Calculated properties

## trigonal SnSi3Ge4 (#156)
r2SCAN results
remark: without LO-TO splitting
maximum zone-center phonon frequency (no LO-TO splitting): 455 cm⁻¹

## rhombohedral Cd3BeSe4 (#160)
HSE06 results
volumetric mass density: 5.302 g/cc
nearest-neighbor distance averaged over all atoms: 2.496 angstrom
lattice parameter along the a axis: 4.160 angstrom
c-axis lattice parameter: 41.50 angstrom
mean Be-site bond distance (CN = 4): 2.407 angstrom